Computed values

At the r²SCAN ΔSCF on r²SCAN+rVV10 geometries level, a surface Ta atom (bonded to 3 N, and to O of the adsorbate; level with the adsorbate-free surface's top heavy atom; one of 6 alike) beside reacted RuO4 (split into Ru (on Ta) and 4 × O (on Ta)) on bare θ-TaN(0001), ending in Ta (coverage 1.12 per nm²) (remark: its lab check passed, but had no case like this; the surface is metastable, as it has a lower form; other products may be lower) shows a Ta 4f7/2 relative binding energy (substrate line set to zero) of -0.45 eV, a Ta 4f7/2 XPS shift due to initial-state effects, measured from the substrate's own peak of -0.07 eV and a final-state (screening) contribution to the Ta 4f7/2 binding energy shift from the substrate line of -0.38 eV.
At the rev-vdW-DF2 level, zinc replacing one silicon atom in the outermost layer of the (0001) surface of Ti5Si3 terminated by silicon and titanium (remark: this method missed its lab check on pure metals) shows an energy to replace one silicon atom with zinc using the elemental solids as reservoirs of 1.50 eV and an energy of segregation from the corresponding site 5.1 Å deep to this site (negative if favorable) of -0.30 eV.
At the LDA level, Ca-doped polar orthorhombic Hf0.5Zr0.5O2 (Pca2₁) with Ca on 6.25% of cation sites and charge-compensating vacancies on 3.12% of O sites ((001) film at 0% biaxial strain, one quasi-random Hf15Zr15Ca2O62 cell, uniform polarization reversal with oxygen crossing the cation planes, through Pbcm) (remark: not checked against measurements) shows a switching barrier Eb of 143.8 meV per formula unit, an E_reversed − E_initial (dopants fixed in place) of 1.0 meV per formula unit and a half the switched polarization along c of 64.3 μC cm⁻².
According to DD-PBE0 on HSE06 geometries, Pt replacing Mg (Pt_Mg) in magnesium monoxide (MgO) (Fm-3m, no. 225) (charge 0, spin 1, about Oh symmetry, nucleus: Pt with 6 O at 2.23 Å, part of the defect and with the most spin) (remark: transition-metal guests' couplings missed their lab check; much of the isotropic part may be the PAW potential's error; the orbital term is left out, and may be large) has an isotropic ¹⁹⁵Pt hyperfine coupling constant A_iso of -1620 MHz.
According to r²SCAN ΔSCF on r²SCAN+rVV10 geometries, an O atom (in C7H12HfNO; bonded to H and Hf, and to La of the surface; accepting an H bond from O) of the adsorbed product of the step O-Hf(C5H5)(NMe2)2* + H2O → O-Hf(C5H5)(NMe2)(OH)* + HNMe2 (earlier: HfCp(NMe2)3 binds at O-H and loses NMe2 as HNMe2) on (0001)-oriented hexagonal La2O3 with a hydroxylated surface carrying 10.0 OH sites per nm² (coverage 0.83 per nm²) (remark: its lab check passed, but had no case like this; one of several forms of this termination; the surface is metastable, as it has a lower form; the product may have lower forms; a little less sure, as it converged slowly) has an O 1s BE (vs. E_vac of the adsorbate-free surface, one-point calibration to experiment) of 535.05 eV.
At the r²SCAN level, a Ge dangling bond (backed by two Ge and one O) near the interface of HfO2 on Ge(001) (0.4 Å into the Ge from interface 2, the lower (001) face of Ge against HfO2, total charge 0, reaction: Ge-H → bare Ge + H in a nearby bond) (remark: one path at one site in one model; not checked against measurements) shows a ΔE‡ (forward) of 1.68 eV, a reverse activation energy of 0.52 eV and an energy change of the reaction (products minus reactants) of 1.16 eV.
At the HSE06 on r²SCAN geometries level, an In atom (neighbours O at 2.02, 2.10, 2.18 and 2.49 Å; H at 1.70 Å; nearest metal In at 3.19 Å; 1.7 Å from the defect) at an O vacancy with one H 2.3 Å away (charge -1; as H on metal; the missing O was bonded to 3 In and 1 Ga; the metals nearest to the vacant site are Ga at 1.8 Å, In at 2.1 Å, In at 2.3 Å, In at 2.7 Å and Zn at 3.0 Å) in amorphous mixed oxide of indium, gallium and zinc in the atomic proportions 3:1:2 (remark: such values missed their lab check, which had only other elements; a learned potential made the glass; the structure isn't a minimum in HSE06; it may ionize in a larger cell; metals trap two of the electrons, and in HSE06 such forms are almost never as stable as charge +1; the sign means little, as η is near 1) shows a QCC C_Q for In-115 of -373 MHz and an asymmetry ηQ of the quadrupole coupling tensor of 0.94.
At the r²SCAN level, an O atom (bonded to 2 Ga and 1 Zn; 3.68 Å from the defect) at interstitial H (charge +1; as a hydroxyl; nearest metals Ga at 2.4 Å, Ga at 2.4 Å, Zn at 2.5 Å, Zn at 2.6 Å and Zn at 2.9 Å) in Ga-Zn-O in the amorphous phase (Ga:Zn at. ratio 1:1) (remark: not checked against measurements; a learned potential made the glass; without the cell's charged background, about 0.2 eV higher per unit of positive charge; with the core hole its sign may differ) shows an initial-state chemical shift of the O 1s binding energy from its mean in the defect-free film of 0.16 eV and an initial-state contribution to the O 1s binding energy shift, referenced to the same atom with no defect present of 0.13 eV.
According to LAK on r²SCAN geometries, F-43m AlP containing 3.8×10²⁰ cm⁻³ of Zn_Al defects (1.56% of Al sites) (periodic array of neutral dopants, at the undoped r2SCAN lattice, no spin-orbit coupling) (remark: the same calculation in HSE06 missed its lab check) has a calculated host band gap change from the same number of free holes alone (jellium countercharge, no dopant atoms) of 0.013 eV, a hole optical effective mass (undoped host, same hole concentration, jellium background) of 0.661 mₑ and an unscreened plasma frequency ħω_p (undoped host, same hole density, compensating jellium) of 0.890 eV.
At the r²SCAN level, a Zn atom (neighbours O at 1.90, 1.98 and 2.00 Å; nearest metal Zn at 2.80 Å; 1.89 Å from the defect) with the most spin in its sphere at an O vacancy with one H 2.7 Å away (charge 0; as H on metal; the missing O was bonded to 1 In and 3 Zn; the metals nearest to the vacant site are Zn at 1.9 Å, Zn at 2.0 Å, In at 2.2 Å, Zn at 2.2 Å and Zn at 3.1 Å) in amorphous mixed oxide of indium, gallium and zinc in the atomic proportions 5:1:6 (remark: a learned potential made the glass; it may ionize in a larger cell; this form is never the stable one in HSE06) shows a s-projected atomic spin population (PAW sphere) of 0.054 electrons, a p-orbital spin population in the atom's PAW sphere of 0.042 electrons and a d contribution to the atomic spin moment inside the PAW sphere of 0.006 electrons.
According to DD-r²SCAN, the Zr-Ca pair (Zr_Al–Ca_Al) in w-aluminium nitride (in its lowest form at each charge) (remark: not checked against measurements) has a P_min (q = +1, EF at VBM), lowest principal value of the elastic dipole tensor Pij (P > 0 for expansion) of 25.3 eV, a median eigenvalue of Pij for q = +1 and EF = Ev (positive = lattice expansion) of 27.5 eV and a largest principal elastic dipole component, q = +1, Fermi level referenced to and set at the VBM (positive sign for lattice dilation) of 30.6 eV.
At the HSE06 on r²SCAN+rVV10 geometries level, polar orthorhombic HfO2 (space group 29) with a cation-site Sn fraction of 6.25% ((001) film at +2% biaxial strain, one quasi-random Hf30Sn2O64 cell, uniform polarization reversal with oxygen crossing the cation planes, through Pbcm) shows a calculated band gap (at the transition state) of 5.09 eV.
According to r²SCAN, Ir replacing Ti (Ir_Ti) in tetragonal strontium titanium trioxide (I4/mcm, no. 140) (net spin 1 μB at charge 0 and 0 μB at charge -1) (remark: depends on the cell's size; may include a distortion of the host itself; such energies were too low in their lab check) has a vertical photoluminescence energy for electron capture at charge 0 of 0.38 eV, a vertical photoionization energy for electron emission from charge state -1 of 1.69 eV, an Eem for hole capture at q = -1 (vertical, if radiative) of 0.61 eV and a vertical valence-band-to-defect transition energy, initial charge 0 of 1.92 eV.
At the HSE06 ΔSCF on r²SCAN+rVV10 geometries level, a C atom (in C4H15HfN4; bonded to 3 H and N; one of 4 alike) of the adsorbed product of the step N-Hf(NMe2)3* + N2H4 → N-Hf(NMe2)2(NHNH2)* + HNMe2 (earlier: Hf(NMe2)4 binds at N-H and loses NMe2 as HNMe2) on β-Si3N4(0001) surface with 6.0 NH2 and 6.0 NH groups per nm² (coverage 0.67 per nm²) (remark: not checked against measurements; the product may have lower forms) shows a core-level shift of C 1s, referenced to C bonded to 3 H and N in isolated Hf(NMe2)4, mean of 8 such atoms of -1.71 eV.
According to TASK on r²SCAN geometries, Ce_Sr-doped cubic SrTiO3 (Pm-3m) at 6.25% Sr-site occupancy (1.0×10^21 cm^-3) (periodic array of neutral dopants, at the undoped r2SCAN lattice, no spin-orbit coupling) (remark: not checked against measurements; forms that distort the whole host were lower) has a calculated mean energy of the majority-spin Ce f level in the gap (above the valence band edge) of 2.41 eV, a calculated bottom of the majority-spin Ce f level in the gap (above the valence band edge) of 2.38 eV, a calculated top of the majority-spin Ce f level in the gap (above the valence band edge) of 2.41 eV, a filling of the majority-spin Ce f level in the gap of 100 % and a share on Ce of the majority-spin Ce f level in the gap of 94 %.
According to HSE, a Si dangling bond (two C, one N back bonds) with the Si exchanged for P, near the nitrided SiO2–4H-SiC(11-20) interface (0.7 Å into the 4H-SiC from interface 1) (remark: one site in one model; this method missed its lab check) has a +1/0 CTL referenced to the 4H-SiC VBM of 0.58 eV.